Calculated properties

Task: estimate the HSEsol result for hexagonal RuAl$_{4}$ (P-6m2).
Answer: density of states within about 0.2 eV of the Fermi level 0.338 states/eV per atom